Computed values

formula, case, theory, remark, total in-plane IR intensity per cell (both components added) [km/mol]
"hydroxylated α-cristobalite SiO2(101) (single silanols, 4.9 OH/nm²)", "band of the O-H stretch of hydrogen-bonded OH bonded to Ge (mixed with the O-H stretch of hydrogen-bonded OH bonded to Si; the lower in wavenumber of 2 such; one mode per cell) at the reacting site before the step Ge-O-H* + Hf(NMe2)4 → Ge-O-Hf(NMe2)3* + HNMe2 (earlier: GeCl4 binds at O-H and loses Cl as HCl, then H2O replaces the grafted group's Cl with OH, releasing HCl (three times)), cell area 1.6 nm²", GGA-PBEsol, "not checked against measurements; rough, from few k-points", 540